Computed values

PBE+D3(BJ) predicts that WMo2ReS8 in P3m1, no. 156 ((0001)-plane biaxial strain: +1%, cell clamped out of plane) has a density of states N(E) averaged over approximately E_F ± 0.4 eV of 0.264 states/eV per atom, a spin polarization ratio near the Fermi energy of 15.92 %, a largest local magnetic moment (spin contribution) of 0.345 Bohr magnetons, a strain energy of 1.570 meV per atom and a mean biaxial stress (tension positive) of 2.035 GPa. RPBE gives FeNiO2 in C2/m, no. 12 (+1% strain along [010], no Poisson relaxation) (remark: doubtful: the average over energy may be far from the value at the Fermi level itself, and can even change the other way) a density of states N(E) averaged over approximately E_F ± 0.4 eV of 0.767 states/eV per atom. AM05 gives Ti2TaRh6Pt3 in Pmm2 a density of states N(E) averaged over approximately E_F ± 0.4 eV of 0.575 states/eV per atom. DFT (r2SCAN) gives Co2Pt5RuSi8 in Cm, no. 8 a density of states N(E) averaged over approximately E_F ± 0.4 eV of 0.217 states/eV per atom.